Simulation summary

At the DFT-r2SCAN level, copper beryllium aluminum oxide (CuBe₃AlO₅) (R3m) shows a V/N of 8.0 A^3/atom.
According to r²SCAN+rVV10, magnesium aluminum telluride (MgAl₂Te₄) (I4̄2m) has a bulk modulus B of 34 GPa.